Simulation summary

According to GGA-PBEsol, Cu8Ge [I4/mmm, #139] (at a pressure of 5 GPa) has a N(E) within ~0.2 eV of E_F of 0.285 states/eV per atom.

According to GGA-PBEsol, In4Sb [P-3m1, #164] has a N(E) within ~0.2 eV of E_F of 0.503 states/eV per atom.